formula	case	functional	remark	¹⁷O quadrupole coupling constant (C_Q) [MHz]	EFG tensor asymmetry
amorphous InGaZnO4	O atom (of a hydroxyl; neighbours In at 2.15 Å (which has 6 O), Zn at 2.25 Å (5 O), In at 2.31 Å (6 O); H at 0.975 Å; 0.97 Å from the defect) at interstitial H (charge -1; as a hydroxyl; nearest metals Ga at 2.7 Å, In at 2.8 Å, In at 2.8 Å, Zn at 2.9 Å and In at 2.9 Å)	r2SCAN meta-GGA	such values missed their lab check; a learned potential made the glass; it may ionize in a larger cell; metals trap two of the electrons, and in HSE06 such forms are almost never as stable as charge +1	-5.70	0.52